DFT results

crystal, space group, functional, density [g/cm^3], mean nearest-neighbour distance [Å], length of lattice vector a [Å], average K-site bond length (12 nearest neighbors) [Å]
NbHfSrKO6, #216, HSE, 6.201, 2.164, 8.089, 2.860